| compound | system | method | remark | In 1s binding energy shift in the initial-state approximation, relative to the In mean in the pristine film [eV] | initial-state chemical shift of the In 1s XPS binding energy from the same atom's defect-free value [eV] |
|---|---|---|---|---|---|
| amorphous InGaZnO4 | In atom (bonded to 4 O; to 5 O without the defect; 2.06 Å from the defect) at an O vacancy (charge 0; the missing O was bonded to 3 In; nearest metals In at 1.7 Å, In at 1.8 Å, In at 2.1 Å, Zn at 3.1 Å and In at 3.2 Å) | r²SCAN | not checked against measurements; a learned potential made the glass; with the core hole its sign may differ | 0.21 | 0.74 |